Simulation summary

Calculations on the (100) face of In2Te in C2/m, #12 (t_film = 12.9 Å) with hybrid DFT (HSE06) yield an electronic density of states near the Fermi level (within about 0.2 eV) of 0.256 states/eV per atom.
With DFT (r2SCAN), we obtain for Co2PtNiCu4 in P3m1, #156 an electronic density of states near the Fermi level (within about 0.2 eV) of 0.560 states/eV per atom, a DOS spin polarization near E_F of -40.68 % and a maximum spin magnetic moment on a single atom of 1.950 μB.
Calculations on the (11-20) face of AgMnSe2 in R3m, #160 (t_film = 3.7 Å) with DFT-PBEsol (remark: not the ground state) yield an electronic density of states near the Fermi level (within about 0.2 eV) of 0.510 states/eV per atom, a DOS spin polarization near E_F of -13.26 % and a maximum spin magnetic moment on a single atom of 3.507 μB.
Calculations on the (100) face of Zr5In in Cmmm, #65 (t_film = 8.8 Å) with r2SCAN+D3(BJ) yield an electronic density of states near the Fermi level (within about 0.2 eV) of 1.283 states/eV per atom.
Calculations on the (10-10) face of MgYAl in P-62m, #189 (t_film = 12.6 Å) with DFT-PBEsol yield an electronic density of states near the Fermi level (within about 0.2 eV) of 0.775 states/eV per atom.
Calculations on the (001) face of TiNiAl2 in Cmcm, #63 (t_film = 15.6 Å) with DFT-PBEsol yield an electronic density of states near the Fermi level (within about 0.2 eV) of 0.742 states/eV per atom.
With DFT-PBEsol, we obtain for the (11-20) face of PdAuNiSn2 in P3m1, #156 (t_film = 6.5 Å) (remark: doubtful) an electronic density of states near the Fermi level (within about 0.2 eV) of 0.487 states/eV per atom.
Calculations on a thin (110)-oriented layer of Mg3Ir2Ag (roughly 11 angstroms thick, using the ordered phase's crystallographic axes, outermost silver atoms replaced by gold) with DFT-PBEsol yield an electronic density of states near the Fermi level (within about 0.2 eV) of 0.474 states/eV per atom.
Calculations on the (010) face of Zr5NbC6 in C2/m, #12 (t_film = 4.9 Å) with DFT (r2SCAN) yield an electronic density of states near the Fermi level (within about 0.2 eV) of 0.431 states/eV per atom.
Calculations on the (100) face of Cu3InSe4 in I-42m, #121 (t_film = 8.4 Å) with DFT-PBEsol yield an electronic density of states near the Fermi level (within about 0.2 eV) of 0.588 states/eV per atom.
Calculations on the (110) surface of WPd5Cu4 in P4/mmm (5.9 Å film) with optB88-vdW (remark: doubtful) yield an electronic density of states near the Fermi level (within about 0.2 eV) of 0.631 states/eV per atom.
Calculations on the (001) face of CaCu4P2 in P42/mnm, #136 (t_film = 7.5 Å) with DFT (r2SCAN) yield an electronic density of states near the Fermi level (within about 0.2 eV) of 0.399 states/eV per atom.